Calculated properties

short-circuited TiN(111)/Pca2_1-Hf0.5Zr0.5O2(001)/TiN(111) heterostructure with each electrode terminated by its N plane, 8 cation planes thick, ordered alloy, rock-salt TiN strained to fit the film, abrupt single-domain model, polarization counted from cubic fluorite, with 1/2 O added and 1/2 H added for each outermost cation at its top interface, polarized away from the top interface, planes counted from the interface that the polarization points away from
functional: r2SCAN+rVV10
remark: not checked against measurements; an electrode reconstructed
density of states at the Fermi level in cation plane 7: 0.00027 per eV per cation
density of states at the Fermi level in cation plane 8: 0.0025 per eV per cation

HfZrO4 [Pc], Mg-for-Hf substitution complexed with a La-for-Hf substitution (MgHf–LaHf), ordered alloy, lowest-energy configuration for each charge state
functional: r2SCAN meta-GGA
remark: the pair may not be bound; not checked against measurements
lowest principal value of the elastic dipole (positive if it expands the crystal) (charge -3, Fermi level at the valence band top): 12.6 eV
middle principal value of the elastic dipole (positive if it expands the crystal) (charge -3, Fermi level at the valence band top): 24.3 eV
highest principal value of the elastic dipole (positive if it expands the crystal) (charge -3, Fermi level at the valence band top): 30.8 eV

reaction iPr-amd* → CH3CH(CH3)NCCH3* + CH3CH(CH3)N* on Co/Si-terminated CoSi2(110), iPr-amd: N,N'-diisopropylacetamidinate
functional: rev-vdW-DF2
C-N distance in the transition state (breaking bond): 1.94 Å
magnitude of the transition state's imaginary frequency (rigid slab): 289 cm-1
net Bader charge on the adsorbate in the transition state: -1.54 e
zero-point correction to the forward barrier: -0.10 eV

a 4-atom Pt cluster on θ-TaN(0001), with a full layer of NH in the places of the next N, unreacted with the surface
functional: DFT (PBEsol)
remark: the same calculation in r2SCAN+rVV10 missed its lab check; a lower flat form between the capping groups may have been missed; a larger cell may hold a lower, longer shape; rests on an intact structure that is metastable against reacting with the surface; an idealized termination
energy of the heaped or upright form less the flat-lying form: -1.48 eV

Si(001)-2×1 surface without adsorbates, band of the rock of CH3 bonded to Ge (mixed with the scissor of GeH2 bonded to C and Si; the higher in wavenumber of 2 such; one mode per cell) at the reacting site after the step GeH3CH3(g) → GeH2CH3* + H* (at the two atoms of one dimer (bare Si and bare Si)), slab model with a cell area of 2.4 nm²
functional: DFT (PBEsol)
remark: not checked against measurements; the product may have lower forms
infrared intensity (per cell, field normal to the surface): 1.6 km/mol

zinc-blende SiGe, Fe-for-Si substitution (FeSi), an ordered alloy, charge -2, spin 2, about Td symmetry, nucleus: Ge with 4 Si at 2.40 Å, 9.09 Å from the atom with the most spin, mean of 12 alike
functional: HSE06 hybrid DFT
remark: the isotropic part lacks core polarization
isotropic ⁷³Ge hyperfine coupling a: 1.21 MHz
axial ⁷³Ge hyperfine coupling b (A∥ = a + 2b): -0.01 MHz

Ti2N [P4_2/mnm], interstitial Na (Na_i)
functional: optB86b-vdW on r2SCAN geometries
remark: not checked against measurements
solution energy (against bulk Na): 5.86 eV

GaN [P6_3mc], scandium on the gallium sublattice at a threading screw dislocation with b = [0001], Burgers vector b = [0001], ξ ∥ [0001], most stable core structure found, defect spacing of 10.4 Å along the dislocation line
functional: HSE06 on r2SCAN geometries
remark: the same calculation in r2SCAN missed its lab check in Si
binding energy to the dislocation (positive if they attract, Fermi level 1.36 eV above the valence band): 0.89 eV
binding energy to the dislocation (positive if they attract, Fermi level 3.07 eV above the valence band): 1.06 eV

hydroxylated monoclinic ZrO2(001), with 7.5 bridging OH per nm², band of the antisymmetric Zr-O stretch of OH bonded to two Zr (2 modes per cell) at the reacting site after the step O-H* + MoO2Cl2 → O-MoO2Cl* + HCl, 1.1 nm² cell
functional: DFT (PBEsol)
remark: not checked against measurements; the product may have lower forms; less sure, as it couples to atoms that were held; rough, from few k-points
infrared intensity (per cell, summed over both in-plane directions): 100 km/mol

gaseous HfCp(OMe)3, name: (cyclopentadienyl)trimethoxohafnium
functional: binary-encounter-Bethe (BEB) theory on G0W0 levels//ωB97X-D3(BJ)
remark: not checked against measurements
electron-impact ionization rate coefficient (Maxwellian electrons, kT = 2 eV): 9.2e-16 m³/s
electron-impact ionization rate coefficient (Maxwellian electrons, kT = 3 eV): 6.9e-15 m³/s
electron-impact ionization rate coefficient (Maxwellian electrons, kT = 5 eV): 4.2e-14 m³/s
electron-impact ionization rate coefficient (Maxwellian electrons, kT = 10 eV): 2.2e-13 m³/s

beta-Si3N4 [P6_3/m], P-for-Si substitution complexed with a Mg-for-Si substitution (PSi–MgSi), ground-state structure at each charge state q
functional: HSE06 hybrid DFT
remark: the supercell may bias an open shell's anisotropy; not checked against measurements
transition level above the valence band top at a hydrostatic volume change of -1.5% (0/-1): 0.899 eV
transition level above the valence band top at a hydrostatic volume change of +1.5% (0/-1): 0.904 eV
transition level above the valence band top at -2% biaxial strain in the (001) plane (0/-1): 0.818 eV
transition level above the valence band top at +2% biaxial strain in the (001) plane (0/-1): 1.009 eV
transition level above the valence band top at -1% strain under uniaxial stress along [100] in the most favourable orientation (0/-1): 0.899 eV
transition level above the valence band top at +1% strain under uniaxial stress along [100] in the most favourable orientation (0/-1): 0.921 eV

hydrolysis of the Sn–O bond in the SnO2 cluster model Sn(OH)3-OSn(OH)3 by H2O in aqueous solution, microsolvated by 6 additional waters, hydrolysis in pure water
functional: ωB97M-V/SMD//B3LYP-D4
remark: this method missed its lab check; a structure keeps a stray imaginary mode; the metal has fewer neighbors than in many solids, so may react far more easily than its film; the metal may hold too few waters; ωB97M-V's barriers on metals are below measured ones; forms with a further bridge, which can be much lower, were left out
gas-phase electronic part of the Gibbs energy barrier at 25 °C: 51.1 kJ/mol
continuum solvation part of the Gibbs energy barrier at 25 °C: -0.6 kJ/mol
zero-point part of the Gibbs energy barrier at 25 °C: 2.8 kJ/mol
thermal enthalpy part of the Gibbs energy barrier at 25 °C: -2.6 kJ/mol
entropic (-TΔS) part of the Gibbs energy barrier at 25 °C: 6.1 kJ/mol

bare Ir(111), band of the Ir-H stretch of IrH bonded to 9 Ir (one mode per cell) at the reacting site before the step Et* + H* → C2H6 (earlier: C2H6 dissociates at a bond to H), 1.0 nm² cell
functional: rev-vdW-DF2
remark: not checked against measurements
infrared intensity (per cell, field normal to the surface): 0.6 km/mol

the gas-phase dissociative electron attachment e⁻ + Cu(Me-amd)2 → Cu(Me-amd)⁻ (rearranged) + Me-amd, Me-amd: N,N'-dimethylacetamidinato
functional: r2SCAN-D4//ωB97X-D3(BJ)
remark: not checked against measurements
thermochemical threshold energy at 0 K: 1.95 eV

S substituting for one Si atom at a depth of 5.6 Å in Si-terminated ZrSi2(021), cell axes ordered c < a < b
functional: r2SCAN+rVV10 on rescaled rev-vdW-DF2 geometries
remark: the same calculation in rev-vdW-DF2 missed its lab check on pure metals
substitution energy (S taken from gaseous H2S minus H2, Si returned to solid Si): 0.10 eV

amorphous Ga-Zn oxide (Ga:Zn = 2:1), Ga atom (with a share of the trapped electrons; neighbours O at 1.86, 1.95 and 2.01 Å; nearest metal Zn at 2.42 Å; 1.7 Å from the defect) at an O vacancy with one H 2.3 Å away (charge -1; as H on metal; the missing O was bonded to 2 Ga and 1 Zn; the metals nearest to the vacant site are Zn at 1.2 Å, Ga at 1.7 Å, Ga at 2.5 Å, Ga at 3.0 Å and Ga at 3.1 Å)
functional: r2SCAN meta-GGA
remark: not checked against measurements; a learned potential made the glass; metals trap two of the electrons; without the cell's charged background, about 0.2 eV higher per unit of positive charge; with the core hole its sign may differ
initial-state Ga 1s binding-energy shift (relative to its element's mean in the defect-free film): -0.21 eV
initial-state Ga 1s binding-energy shift (relative to the same atom without the defect): -0.23 eV

HfO2/SiO2 on Si0.75Ge0.25(001) strained to Si, O atom (bonded to 2 Si at 1.61 to 1.64 Å with an angle of 132°; 4.2 Å from the defect's centre; 0.8 Å into the amorphous SiO2 from the Si0.75Ge0.25/SiO2 interface at the channel's upper face) at a Si vacancy with added 2 H (charge -1; spin moment 1 μB; 2.5 Å into the Si0.75Ge0.25 from the Si0.75Ge0.25/SiO2 interface at the channel's upper face) in a stack
functional: PBEsol ΔSCF on HSE06 geometries
remark: atoms' shifts narrowly missed their lab check; one small model of the interface; the alloy is an ordered stand-in; the mean of any spin-split line
core-level O 1s binding-energy shift (relative to the same atom without the defect): -0.09 eV

initially bare Au(100), after adsorbing 5.9 F per nm², reaction HF(g) → F(surface) + 1/2 H2(g), 1.34 nm² cell
functional: r2SCAN+rVV10
remark: this method missed its lab check
mean reaction energy (from zero up to this coverage): 0.69 eV

free-standing HfO2 slab (parent phase: cubic Fm-3m, orientation: (111), cation layers: 5), with 1 adsorbed HF per face in a 44 Å² surface unit cell
functional: r2SCAN on r2SCAN+rVV10 geometries
remark: not checked against measurements; the film left that phase as it relaxed, and what it became depends on the search
excess energy per surface area (mean of both faces, relative to the crystal and free HF at 0 K): 0.114 J/m²
energy relative to the bulk monoclinic (P21/c) phase and free HF at 0 K: 264.7 meV per cation

half a monolayer of O in threefold-hollow sites on W(110), 2×1, band of the antisymmetric W-O stretch of O bonded to Si and three W (the higher in wavenumber of 2 such; one mode per cell) at the reacting site after the step SiMe3(NMe2) → SiMe3* + NMe2*, slab model with a cell area of 1.1 nm²
functional: rev-vdW-DF2
remark: not checked against measurements; the product may have lower forms
infrared intensity (per cell, field normal to the surface): 0.4 km/mol

[WOCl3(py)]⁻ formation by dissociative electron attachment to gas-phase WOCl4(py), with a neutral Cl atom as co-fragment, py: pyridine
functional: B2GP-PLYP-D3(BJ)//ωB97X-D3(BJ)
remark: not checked against measurements
thermochemical threshold energy at 0 K: 0.65 eV

α-cristobalite SiO2(101) with a single-silanol density of 4.9 nm⁻², band of the bend of OH bonded to Si (mixed with the rock of CH3 bonded to N; antisymmetric N-C stretch of CH3 bonded to N; the higher in wavenumber of 2 such; one mode per cell) at the reacting site before the step O-Hf(C5H5)(NMe2)2* → O-HfH(C5H5)(NMe2)* + MeN=CH2 (earlier: HfCp(NMe2)3 binds at O-H and loses NMe2 as HNMe2), slab model with a cell area of 1.6 nm²
functional: r2SCAN+rVV10
remark: such values missed their lab check in r2SCAN+rVV10
harmonic wavenumber: 1186 cm-1

loss of one F atom from adsorbed SiHF2 to the Pt(111) surface, leaving SiHF* and F*
functional: rev-vdW-DF2
remark: not checked against measurements
reaction energy (each species adsorbed separately): 1.48 eV

gallium zinc oxide (amorphous, 1 Ga per 1 Zn), Zn atom (bonded to 4 O; 2.72 Å from the defect) at interstitial H (charge -1; as a hydroxyl; nearest metals Zn at 2.6 Å, Ga at 2.6 Å, Zn at 2.7 Å, Zn at 2.8 Å and Ga at 2.9 Å)
functional: r2SCAN meta-GGA
remark: not checked against measurements; a learned potential made the glass; metals trap two of the electrons; without the cell's charged background, about 0.2 eV higher per unit of positive charge; with the core hole its sign may differ
initial-state Zn 1s binding-energy shift (relative to its element's mean in the defect-free film): -0.12 eV
initial-state Zn 1s binding-energy shift (relative to the same atom without the defect): 0.05 eV

bare hexagonal La2O3(0001), Cl atom (in Cl3Si; bonded to Si, and to La of the surface; one of 3 alike) of reacted SiCl4 (split into Cl3Si (on La and O) and Cl (on La)), coverage 0.83 per nm²
functional: PBEsol ΔSCF on r2SCAN+rVV10 geometries
remark: not checked against measurements; other products may be lower; a little less sure, as it converged slowly
core-level Cl 2p3/2 binding-energy shift (relative to Cl bonded to Si in gaseous SiCl4): -1.45 eV

amorphous In-Ga-Zn oxide (In:Ga:Zn = 1:4:1), O atom (of a hydroxyl; neighbours Ga at 1.85 Å (which has 4 O), Ga at 1.87 Å (5 O); H at 1.062 Å; 1.06 Å from the defect) at interstitial H (charge -1; as a hydroxyl; nearest metals Ga at 2.3 Å, Ga at 2.5 Å, Ga at 2.5 Å, Ga at 2.9 Å and In at 3.3 Å)
functional: r2SCAN ΔSCF
remark: a learned potential made the glass; metals trap two of the electrons, and in HSE06 such forms are almost never as stable as charge +1; includes a lasting rearrangement of the glass; without the cell's charged background, about 0.2 eV higher per unit of positive charge
core-level O 1s binding-energy shift (relative to its element's mean in the defect-free film): 1.08 eV

adsorbed oxygen atom on a molybdenum (321) surface already bearing 1.8 acetylacetonate groups per square nanometer, 1.67 nm² cell, acac: acetylacetonate
functional: optB88-vdW//rev-vdW-DF2
remark: the same calculation in rev-vdW-DF2 missed its lab check on clean surfaces; the layer has a lower arrangement that the search missed
formation energy (against H2O(g) and H2(g)): -2.00 eV

gaseous V(NH2)3, name: triamidovanadium
functional: binary-encounter-Bethe (BEB) theory on G0W0 levels//ωB97X-D3(BJ)
remark: not checked against measurements
peak total electron-impact ionization cross section: 13.5 Å²
electron energy at the peak of the ionization cross section: 77 eV

amorphous InGaZnO_x (In/Ga/Zn molar ratio 2/1/1), In atom (bonded to 6 O; 3.62 Å from the defect) at interstitial H (charge -1; as H on metal; nearest metals In at 1.8 Å, In at 2.1 Å, In at 2.8 Å, Ga at 3.1 Å and In at 3.2 Å)
functional: LAK on r2SCAN geometries
remark: such values missed their lab check, which had only other elements; a learned potential made the glass; usually not the lowest form at this charge
quadrupole coupling C_Q of ¹¹⁵In: 161 MHz

amorphous In-Ga-Zn oxide (In:Ga:Zn = 5:1:6), O atom (neighbours Zn at 1.97 Å (which has 4 O), Zn at 1.97 Å (4 O), Zn at 2.03 Å (5 O), In at 2.26 Å (6 O); 3.99 Å from the defect) at an O vacancy holding one H (charge -1; as H on metal; the missing O was bonded to 4 In; nearest metals In at 1.5 Å, In at 2.1 Å, In at 2.2 Å, In at 2.5 Å and Zn at 3.7 Å)
functional: HSE06 ΔSCF on r2SCAN geometries
remark: not checked against measurements; a learned potential made the glass; it may ionize in a larger cell; metals trap two of the electrons, and in HSE06 such forms are almost never as stable as charge +1; without the cell's charged background, about 0.2 eV higher per unit of positive charge
core-level O 1s binding-energy shift (relative to its element's mean in the defect-free film): -0.21 eV

bare AlN(10-10), ordered monolayer of the carboxylic acid C9H18O2 (R-COOH → RCOO* + H*, R = octyl, H* on a surface anion), 2.59 molecules per nm², 2 per cell
functional: BEEF-vdW on rev-vdW-DF2 geometries
remark: not checked against measurements
reaction energy per molecule (from the uncoated surface and the gas, negative if favourable): -4.83 eV

4H-SiC, antisite Si on the C sublattice complexed with a Ge-for-Si substitution (SiC–GeSi), hexagonal Si site plus cubic (k) C site, M(q = +1) = 1 μ_B, M(q = 0) = 0 μ_B
functional: HSE06 hybrid DFT
remark: the same atoms are lower as another defect
transition level above valence band (+1/0): 0.30 eV
transition level below conduction band (+1/0): 2.84 eV